Computed values

[r²SCAN] VFe3 (space group Fm-3m): shear modulus G = 88.9 GPa, Young's modulus E = 224 GPa, Poisson ratio = 0.26, theoretical density = 7.50 g/cm^3, B = 154 GPa, A_U = 0.40
[r²SCAN] NiPdCu6 (space group P4/mmm): stiffness coefficient c11 = 212 GPa, stiffness coefficient c12 = 155 GPa, stiffness coefficient c13 = 155 GPa, stiffness coefficient c33 = 208 GPa, stiffness coefficient c44 = 83.4 GPa, stiffness coefficient c66 = 87.0 GPa
[r²SCAN] ordered Hf0.8Zr0.2 (space group R-3m): nearest-neighbour Hf–Hf distance = 3.15 angstrom, nearest-neighbour Zr–Zr distance = 3.17 angstrom
[r²SCAN] Ba2PdPt (space group P21/m): V_zz at the Pd nucleus = 8.15 ×10²¹ V/m², η_Q(Pd) = 0.61, Pd NQCC (absolute value) = 130 MHz, highest ν_NQR(Pd) = 36.7 MHz
[r2SCAN+rVV10] Ag3ZrS4 (space group P-43m) (remark: metallic, and in good metals electrons carry most of the heat): B/G ratio = 3.13, longitudinal acoustic velocity = 3.05 km/s, shear sound velocity = 1.44 km/s, mean acoustic wave velocity = 1.62 km/s, T_Debye = 160 K, κ_min = 0.36 W/mK
[r²SCAN] Sc2AuGa (space group Fm-3m): E_f = -0.75 eV atom⁻¹
[r²SCAN] Cu2VO5 (space group Pnnm): total magnetic moment per atom = 0.00 μB/atom
[r²SCAN] Ta4NbRu (space group Cmmm): absorptive part of the interband relative permittivity at 3 eV = 21, absorptive part of the interband relative permittivity at 5 eV = 13